Simulation summary

crystal; system; method; remark; quadrupole coupling C_Q of ⁷¹Ga [MHz]
amorphous InGaZnO4 (cooled at 3 K/ps); Ga atom (bonded to 4 O at 1.83 to 1.85 Å), defect-free, quenched sample 1; HSE06 on r²SCAN geometries; "such values missed their lab check; a learned potential made the glass"; 24.3